Q: What does PET-MAD-S 1.6 (machine-learned potential) give for NbTi$_3$Si$_4$ (space group Pmmm, orthorhombic)?
A: The formation energy is -0.48 eV/atom.

Task: estimate the vdW-DF2 result for Sr$_2$CoWS$_6$ (space group Fm-3m, cubic).
Answer: net magnetic moment 0.16 μB/atom

Q: What does DFT-PBE give for TiNbRu$_2$ (space group P4/mmm, tetragonal)?
A: The volume is 15.2 Å³/atom.

Task: estimate the DFT (LDA) result for VW$_2$N$_3$ (space group R32, rhombohedral) ((0001) in-plane biaxial strain of +1.2%).
Answer: volume 9.6 Å³/atom

Task: estimate the CHGNet 0.3.0 (machine-learned potential) result for BaMnWHfO$_6$ (space group F-43m, cubic).
Answer: lowest optical phonon at the zone centre (negative if imaginary) -335.2 cm⁻¹

Q: What does PBE0 give for ordered AlAs$_{0.25}$Sb$_{0.75}$ (space group Amm2, orthorhombic)?
A: The calculated band gap is 1.83 eV.

Task: estimate the MACE-MPA-0 (machine-learned potential) result for MgSnZn$_2$O$_4$ (space group Pm, monoclinic).
Answer: volume 14.1 Å³/atom

Task: estimate the HSE06@PBE result for Pb$_6$S$_3$SeTe$_2$ (space group P2/m, monoclinic).
Answer: calculated smallest direct gap 0.561 eV

Task: estimate the DFT (LDA) result for GaInY2N4 (space group P2/m) (remark: doubtful).
Answer: hole mass (harmonic mean over directions) 0.674 m_e

Task: estimate the PET-MAD-S 1.6 (machine-learned potential) result for ordered Hg$_{0.5}$Zn$_{0.5}$Se (space group P3m1, trigonal).
Answer: shear modulus (Hill average) 19.04 GPa, Young's modulus (Hill average) 50.91 GPa, elastic constant C11 74.16 GPa, elastic constant C12 39.82 GPa, elastic constant C13 34.87 GPa and elastic constant C33 103.8 GPa

Task: estimate the GFN1-xTB (tight binding) result for GeSi6C7 (space group R3m).
Answer: hole mass (harmonic mean over directions) 0.919 m_e

Task: estimate the PBE+U result for LiV2O2F3 (space group Cc).
Answer: formation energy -2.90 eV/atom